First-principles data

| crystal | case | functional | remark | result |
|---|---|---|---|---|
| CH2NH* fragmentation step giving CH2* + NH* on an Co(0001) slab | - | RPBE//rev-vdW-DF2 | - | energy barrier for the surface reaction from the adsorbed initial state 0.92 eV; saddle-point energy with respect to the gaseous reactant 0.36 eV |
| Si | As_Si-Zn_Si complex, charge 0, spin 1/2, about Cs symmetry, nucleus: Zn with 3 Si at 2.34 to 2.42 Å and 1 As at 2.45 Å, part of the defect, 2.41 Å from the atom with the most spin | HSE06 | the isotropic part lacks core polarization | isotropic hyperfine coupling constant of ⁶⁷Zn -21.0 MHz; ⁶⁷Zn dipolar hyperfine coupling T (A∥ = a_iso + 2T) 10.8 MHz |